First-principles data

When the point defect Zn_In (site 1 of 4) in In₄Ga₃As₃Sb₄ (P1, No. 1) (1 in 8) is calculated with r2SCAN+rVV10, the substitution energy E_sub is 0.35 eV.

When the point defect Zr_Hf in HfTaV₂Ge₂ (P4mm, No. 99) (1 in 4) is calculated with HSE06, the substitution energy E_sub is -0.18 eV.

When the point defect Cr_W in WTi₂SiC₄ (P3m1, No. 156) (1 in 4) is calculated with HSE06, the substitution energy E_sub is -0.66 eV.

We ran PBEsol on a vanadium dopant on a titanium site in TiAl₂ (Cmmm, No. 65) (1 in 12) and found that its substitution energy E_sub is 0.73 eV.

When the point defect Zn_In in Rh₂PtIn (P4/mmm, No. 123) (1 in 8) is calculated with PBEsol, the substitution energy E_sub is 0.29 eV.

When Ba substituting for Cs (site 2 of 2) in Cs3As2Cl9 (P-3m1) (1 in 6) is calculated with PBEsol, the substitution energy E_sub is -0.62 eV.

We ran PBEsol on P substituting for Se (site 2 of 4) in FeSb2Se4 (P-1) (1 in 16) (remark: not the ground state; doubtful) and found that its substitution energy E_sub is -0.11 eV.

When As substituting for S (next to 3 Mo) in TaMoSSe3 (P3m1) (1 in 6) is calculated with MS-PBEl (remark: doubtful: it includes the strain energy of another functional's geometry), the substitution energy E_sub is 1.56 eV.

When the point defect Ir_Pt in PtPd₆Au (P4/mmm, No. 123) (1 in 4) is calculated with MACE-MPA-0 (machine-learned potential), the substitution energy E_sub is 0.63 eV.

We ran r2SCAN on the point defect Ca_Sr in ordered Ba₀.₅Sr₀.₅Al₂ (F-43m, No. 216) (1 in 4) and found that its substitution energy E_sub is -0.02 eV.

We ran r2SCAN+SOC on the point defect Zr_W (next to 9 Al and 3 Cu) in W₂AgCuAl₈ (P312, No. 149) (1 in 6) and found that its substitution energy E_sub is -0.56 eV.

When the point defect Ni_Mg in cubic MgO₂ (1 in 16) is calculated with PBEsol, the substitution energy E_sub is 4.11 eV.

We ran SCAN+rVV10 on the point defect Bi_Sb (next to 2 Sb and 4 Sn) in SnSb₃ (Pmm2, No. 25) (1 in 24) (remark: doubtful: it includes the strain energy of another functional's geometry) and found that its substitution energy E_sub is 0.51 eV.

We ran r2SCAN on the point defect W_Mo (site 1 of 3) in TiMo₃Al₁₂ (Cm, No. 8) (1 in 6) and found that its substitution energy E_sub is 0.61 eV.

We ran r2SCAN+rVV10 on P substituting for Se (next to 1 Ca, 4 Mg and 1 Mn) in CaMg2MnSe4 (Fmmm) (1 in 16) and found that its substitution energy E_sub is 2.23 eV.

We ran r2SCAN on F substituting for N in Zr4BN2 (Cmcm) (1 in 12) and found that its substitution energy E_sub is 0.11 eV.